Computed values

Li₃UO₄ (space group No. 139) was studied in LDA+U, where its largest spin moment on one atom equals 1.077 μB. Within HSE06, U₃O₈ (triuranium octaoxide) (space group No. 162) is found to have a largest spin moment on one atom of 0.908 μB.